According to r2SCAN+rVV10 on rescaled PBEsol geometries, the Mn solute atom at the (111) surface of Cu (Fm-3m) (Mn substituting for an edge Cu atom of the close-packed B-type step (triangular microfacet) on unreconstructed vicinal (332), terrace width 11.7 Å, one Mn per 7.6 Å of step) has a local magnetic moment on Mn of 4.2 μB.